Task: estimate the HSE06 on r2SCAN geometries result for an In atom (bonded to 6 O; 2.54 Å from the defect) at interstitial H (charge -1; as a hydroxyl; nearest metals Zn at 2.1 Å, Ga at 2.4 Å, In at 2.5 Å, Zn at 2.6 Å and Zn at 2.7 Å) in am-InGaZnO₄ (remark: such values missed their lab check, which had only other elements; a learned potential made the glass; metals trap two of the electrons, and in HSE06 such forms are almost never as stable as charge +1; includes a lasting rearrangement of the glass).
Answer: ¹¹⁵In nuclear quadrupole coupling constant (C_Q) -272 MHz